When Ti2GaAl (P4/mmm) (+4.5% uniaxial strain along [110]) is calculated with PBE, the density of electronic states g(E) within roughly 0.2 eV on either side of the Fermi level is 0.853 states/eV per atom, the average vF is 3.417 10⁵ m/s, the E_strain is 12.64 meV atom⁻¹ and the stress along the uniaxial loading direction (positive for tension) is 5.556 GPa. We ran PBE+D3(BJ) on TaPtSe4 (P2/m, no. 10) (using the VPtSe4 cell parameters) and found that its avg. NN distance rNN is 2.541 angstrom and its avg. NN distance at the Ta site (6 neighbors) is 2.573 angstrom. When ordered W0.5Mo0.5O3 (P4cc, no. 103) (-1.6% biaxial strain parallel to (001)) is calculated with LDA, the E_strain is 5.356 meV atom⁻¹ and the average in-plane stress (tensile positive) is -4.586 GPa. When LaBiScAlO6 (I-4, no. 82) is calculated with PBE (remark: doubtful: it includes the strain energy of another functional's geometry), the formation enthalpy is -2.7 eV per atom. We ran MACE-MPA-0 (machine-learned potential) on Si6C5Ge (P31m, no. 157) and found that its formation enthalpy is 0.0 eV per atom. When In2B (Pnnm) is calculated with PET-MAD-S 1.6 (machine-learned potential), the formation enthalpy is 0.5 eV per atom. We ran r2SCAN on CoAuSn8 (C222, no. 21) and found that its computed VBM–CBM gap is 0.0 eV. We ran r2SCAN+rVV10 on alpha-germanium selenide (uniaxially strained by +1.5% along [001], zero transverse strain) and found that its hole conductivity effective mass (directional harmonic mean) is 1.037 mₑ, its E_strain is 0.369 meV atom⁻¹ and its stress along the uniaxial loading direction (positive for tension) is 0.523 GPa.